First-principles data

[HSE06] MgCd2O3(11-20) slab [P3m1], 7.0 Å thin film: E_vac − E_CBM = 4.2 eV
[PBE] V2Al5 [P4/mbm]: electronic density of states near the Fermi level (within about 0.4 eV) = 0.596 states/eV per atom
[PBE] ordered Ge0.125Si0.875 [Fmm2]: volume per atom = 21 Å³ per atom
[rSCAN] zinc-blende InSb, neutral vacant Sb site (Va_{Sb}), In-rich limit, 32-atom supercell (remark: doubtful: it includes the strain energy of another functional's geometry): ΔEf = 2.4 eV
[CHGNet 0.3.0 (machine-learned potential)] NbWCN [Cm], (010) surface, 8.7 Å film: surface energy σ = 1.7 J/m²
[PBEsol] RuCuAg [I4mm], neutral Cu-on-Ru antisite defect (Cu_{Ru}), pure-element reservoirs, 27-atom supercell: ΔEf = -0.9 eV
[PBE] ordered In0.5Ga1.5P0.5Sb0.5Bi [Cm]: electronic density of states near the Fermi level (within about 0.4 eV) = 0.129 states/eV per atom, energy relative to the composition-weighted average of InGa3PSb3 and InGa3PBi3 in their R3m forms = 4.565 meV/atom
[rev-vdW-DF2] SnGeSeTe [Pm], sheet, 2 layers (remark: doubtful): cleavage energy = 0.5 J/m²
[r2SCAN] Hf3NbC4(11-20) slab [R-3m], 6.5 Å thin film (remark: doubtful: it includes the strain energy of another functional's geometry): surface energy σ = 3.6 J/m²
[SevenNet-0 (machine-learned potential)] Ag2CuSn [P21/m], (010) surface, 4.6 Å film: surface energy σ = 0.7 J/m²
[r2SCAN] Bi5Sb3 [R3m]: unit cell dimension a = 8.934 Å, lattice parameter c = 12.16 Å
[PBE] Ag3Li3Ga2 [P-6m2], Ag-site In (In_{Ag}), substitution level 1/9: electronic density of states near the Fermi level (within about 0.4 eV) = 0.331 states/eV per atom